When the (100) surface of Mg1 S3 Zn2 (space group Cmc21) (5.8 Å thin film) is calculated with DFT (r2SCAN), the conduction band minimum below the vacuum level is 3.14 eV.

We ran DFT (PBEsol) on the (100) surface of AgCu9 (space group Cmmm) (5.5 Å film) and found that its electronic DOS in a window of about ±0.2 eV centered on the Fermi energy is 0.340 states/eV per atom.

When the (11-20) surface of Cs5 Cu1 Sb2 (space group R-3m) (15.9 Å thin film) is calculated with hybrid DFT (HSE06), the ionization potential (IP) is 2.33 eV.

We ran PBEsol+DMFT on a palladium substitutional on tungsten (Pd_W) in Ba2 O5 W1 (space group Pnma) (1 of 4 replaced) and found that its largest long-lived d-shell local moment in the paramagnetic state is 0.108 μ_B and its maximum instantaneous local moment of a d shell is 1.220 μ_B.

When a 2D form of At4 Mg1 Sn1 (space group C2/m) (2-layer) is calculated with DFT (LDA), the ionization potential (IP) is 5.37 eV.

We ran BEEF-vdW on a (100) slab of Al2 Au1 Ga1 La1 (~9 Å thick ({100} of the parent tetragonal lattice)) and found that its electronic DOS in a window of about ±0.2 eV centered on the Fermi energy is 0.626 states/eV per atom.

We ran r²SCAN+D3(BJ)-ATM on the (010) surface of Cu1 Nb1 Sn1 (space group Pnma) (7.8 Å thin film) and found that its computed band gap is 0.00 eV.

When a neutral vacant oxygen site (Va_O) (site 2 of 2) in Li1 O3 Ru1 (space group C2/m) (cell size N_atoms = 30) is calculated with hybrid DFT (HSE06), the electronic DOS in a window of about ±0.4 eV centered on the Fermi energy is 0.266 states/eV per atom.